O hopping along O-V(for Si³⁺)-CH2(for O) in amorphous SiO2 with an oxygen vacancy (around 110: Si-O-Si 148° and 155°) | HSE06 (VASP, on a learned potential's structure) | activation barrier Ea for the diffusion jump 0 eV
Li migration along O-Si⁴⁺-O at the Si(001)/SiO2 interface under +1.0% strain (model A, charge state +1, around site 30, Si-O-Si angles 161° and 154°) | HSE06 (VASP, on relaxed structures, cutoff ev: 600, force limit: 0.02) | activation barrier Ea for the diffusion jump 0.94 eV
oxygen adsorbed on a single atomic layer of rhenium over osmium on ruthenium (0001) subjected to +0.6% strain | BEEF-vdW (VASP, free layers: 2, k points: 12, layers: 4) | O adsorption energy at 1/4 ML coverage -3.29 eV | adsorption energy E_ads of the O added between 1/4 and 1/2 ML -3.16 eV | E_ads(O) from 1/2 to 1 ML -2.85 eV
Ru (11-23) grain boundary with O at interstitial site 1, S at interstitial site 2, a vacancy at the loose site and substitutional O at the tight site | r2SCAN | GB expansion eGB 1.56 angstrom | grain boundary specific resistivity 1.236 fΩ m²
As hopping along Si⁰-Sn(for Si²⁺)-O at a Si(001)/SiO2 interface, model A (entry 32: Si-Si 2.36 Å, Si-O-Si 142°) | HSE06 | defect formation energy E_form, taking the atom in crystalline silicon as the reference 0.63 eV | net energy change on hopping 1.31 eV | activation barrier Ea for the diffusion jump 2.59 eV
O/Pt(111) at +4% strain | the mean of r2SCAN and BEEF-vdW | E_ads(O) from 1/2 to 1 ML -0.03 eV | swap energy of the two topmost layers of the oxygen-covered surface 0.00 eV atom⁻¹
Ru(21-30) GB | r2SCAN (our DFT code, on a learned potential's structure, mesh ang: 46) | GB energy 1.95 J m⁻²
Σ27(552) grain boundary in Mo, second form, with its roomy atom taken out | r2SCAN | segregation energy normalized by the number of defects -0.564 eV | GB energy 3.488 J m⁻² | GB expansion eGB 0.749 angstrom | grain boundary specific resistivity 0.856 fΩ m²
Σ27(115) cobalt grain boundary with oxygen occupying interstice 1 | r2SCAN (our DFT code, grain ang: 17, mesh ang: 45, relaxed ang: 9) | segregation energy normalized by the number of defects -1.02 eV | GB energy 0.2 J m⁻²
O_ads on Au(111) covered with one monolayer of Pd and then dosed with 100 L of O2 at 300 K | kinetic Monte Carlo on the mean of r2SCAN and BEEF-vdW | O_ads coverage 0.23 ML
O on Rh(111) exposed to 1000 L O2 at 250 K | kinetic Monte Carlo on the mean of r2SCAN and BEEF-vdW | O_ads coverage 0.50 ML
S-doped Cu Σ9(114) grain boundary (S replacing Cu at the open site) | PET-MAD (a learned potential) | segregation energy normalized by the number of defects 0.22 eV | GB energy 0.82 J m⁻² | GB expansion eGB 0.752 angstrom
diffusion of nitrogen via Si⁰–Si²⁺–O in Si(111)/SiO2 interface model B (entry 20, d(Si–Si) = 2.34 Å, ∠Si–O–Si = 134°) | PET-MAD (a learned potential) | activation barrier Ea for the diffusion jump 4.60 eV
Rh Σ11(113) grain boundary with H at interstitial site 1 | r2SCAN | segregation energy normalized by the number of defects -0.19 eV | GB energy 0.25 J m⁻² | GB expansion eGB 0.242 angstrom | grain boundary specific resistivity 0.231 fΩ m²
Te hopping along As(for O)-Si⁴⁺-CH2(for O) in amorphous SiO2, model C (around 80: Si-O-Si 138° and 139°) | HSE06 | defect formation energy E_form, taking the atom in crystalline silicon as the reference -0.75 eV
oxygen on W(110) at -2% strain | the mean of r2SCAN and BEEF-vdW | E_ads(O) from 1/2 to 1 ML -3.47 eV | swap energy of the two topmost layers of the oxygen-covered surface 0.00 eV atom⁻¹
+1%-strained Re(1 ML)/W(110) surface with adsorbed oxygen | the mean of r2SCAN and BEEF-vdW | O adsorption energy at 1/4 ML coverage -3.51 eV | adsorption energy E_ads of the O added between 1/4 and 1/2 ML -3.18 eV | E_ads(O) from 1/2 to 1 ML -2.73 eV | work function at 1/4 ML relative to the clean surface 0.23 eV | out-of-plane O vibration frequency at 1/4 monolayer 492 1/cm | swap energy of the two topmost layers of the oxygen-covered surface -0.12 eV atom⁻¹
CF3COF leaving F3Si-OCF2CF3 | CCSD(T) (PySCF, jul-cc-pV(D+d)Z) | ΔE_rxn -0.139 eV
P for Si in plane 5 (site 3, with 1 Ge and 3 Si as neighbours) at a contact of amorphous Ti0.50(Si,Ge)0.50 on Si0.5Ge0.5, wide sample 3 | r2SCAN (VASP, relaxed) | segregation energy E_seg from the bulk -0.69 eV | change in n-type Schottky barrier height -0.390 eV | added volume ΔV from the dopant -0.134 Å3
oxygen on a monolayer of Os on Ir on Os(0001) at +3% strain | the mean of r2SCAN and BEEF-vdW | O adsorption energy at 1/4 ML coverage -2.90 eV | adsorption energy E_ads of the O added between 1/4 and 1/2 ML -2.35 eV | E_ads(O) from 1/2 to 1 ML -1.74 eV | work function at 1/4 ML relative to the clean surface -0.01 eV | out-of-plane O vibration frequency at 1/4 monolayer 467 1/cm | swap energy of the two topmost layers of the oxygen-covered surface 0.029 eV atom⁻¹
B substituting for Si in atomic layer 1 of the interface between amorphous Co0.50Si0.50 and Si (site 3, coordinated by 3 Co and 2 Si, sample 4) | HSE06 (VASP, unrelaxed, k points: 2) | segregation energy E_seg from the bulk -0.76 eV
N-segregated Σ11(113) GB of Rh (2× cell, interstitial position 1) | r2SCAN (our DFT code, on a learned potential's structure, mesh ang: 32) | segregation energy normalized by the number of defects -0.36 eV
S substituting for Si in atomic layer 1 of the interface between amorphous Ti0.62Si0.38 and Si (site 1, coordinated by 2 Ti and 5 Si, sample 2) | a tunnelling model on HSE06+SOC | log10 of the specific contact resistance in Ω cm² -8.99
(10-15) grain boundary in ruthenium doped interstitially with sulfur at position 2 | r2SCAN (our DFT code, on a learned potential's structure, grain ang: 19, mesh ang: 50, relaxed ang: 10) | segregation energy normalized by the number of defects -1.92 eV